Simulation summary

Crystal	Symmetry	System	Theory	Result
Au2InZn3	No. 115	-	PBEsol	lowest zone-center optical phonon frequency (negative if imaginary) 40.65 1/cm
bismuthinite (bismuth trisulfide)	No. 62	under biaxial strain of -0.75% in the (100) plane	r2SCAN+D3(BJ)	lowest zone-center optical phonon frequency (negative if imaginary) 19.68 1/cm
NbTe2Br2	No. 2	under biaxial strain of +3% in the (001) plane	M06-HF	calculated lowest direct band-gap energy E_dir 6.019 eV
full-Heusler Co2FeAl	-	under biaxial strain of -1% in the (001) plane	HISS	calculated bandgap energy 0.0 eV